Crystal & Space group & System & Functional & Result \\
\hline
ordered InSe$_{0.5}$S$_{0.5}$ & P$\bar{3}$m1 & - & DFT (LDA) & bulk elastic modulus 32 GPa \\
CaK$_2$Se$_2$ & P$\bar{3}$m1 & -0.8% biaxial strain in the (10-10) plane & MS0 & calculated energy gap 2.8 eV \\
TaW$_2$ & P6$_3$/mmc & - & EAM (force field) & single-crystal elastic constant C44 84.89 GPa; Poisson's ratio (Voigt–Reuss–Hill average) 0.321; polycrystalline longitudinal elastic wave velocity v$_l$ 4.612 km/s; polycrystalline transverse sound velocity 2.369 km/s; Debye temperature derived from elastic moduli 302.7 K \\
Ir3Pb4 & R-3m & - & DFT (r2SCAN) & theoretical density 14.74 g/cm^3; average nearest-neighbor distance ⟨d$_{NN}$⟩ 2.760 Å; a 4.314 Å; cell parameter along the c axis 29.47 Å; mean first-shell distance at the Pb site 2.934 Å \\
PSeCl & P2$_1$/m & - & HSE06+D3(BJ) & absorption edge at α = 10 μm⁻¹ 2.548 eV; reflectance R at λ = 589 nm 29.96 %; RI at 589 nm 3.404; optical extinction coefficient at a wavelength of 589 nm 0.212; RI at 193 nm 1.572; optical extinction coefficient at a wavelength of 193 nm 2.257 \\
ordered In$_{0.5}$Al$_{0.5}$Se & I$\bar{4}$2d & at 1 GPa & DFT-PBEsol & CBM effective mass 0.29 m0 \\
Ni7Co & R-3m & - & DFT (r2SCAN) & magnetization M 0.8 μB per atom \\
Ti4Mn3Fe & I4/mmm & +1.6% uniaxial strain along [001] & SevenNet-0 (machine-learned potential) & strain energy per atom 3.166 meV per atom; axial stress under uniaxial loading (tensile positive) 4.759 GPa \\